DFT results

When C19H16FeOS (space group P1) is calculated with r2SCAN+rVV10, the m_e* is 7.70 m₀.
When Rb₂OsBr₅Cl (space group No. 107) is calculated with r2SCAN+rVV10, the m_e* is 8.70 m₀.